## cubic gallium(III) arsenide, vacancy–B defect pair (V_Ga–B_Ga), charge 0, spin 3/2, about Cs symmetry, nucleus: As with 4 Ga at 2.45 to 2.47 Å, 8.35 Å from the atom with the most spin
PBEsol on HSE06 geometries results
remark: the ground state is unsure; not a gapped ground state in this method; rough, as it's sensitive to the k-mesh
⁷⁵As nuclear quadrupole coupling constant: 18.0 MHz